First-principles data

crystal, space group, method, bulk elastic modulus [GPa]
BaTa2O6, C2/m, MACE-MPA-0 (machine-learned potential), 86
Ni2PdAsTe, P2_1/m, SevenNet-0 (machine-learned potential), 77
Ti3Hf3GeSi2, P-62m, DFT (PBEsol), 151
Ag4Pd4La3, Immm, DFT (r2SCAN), 88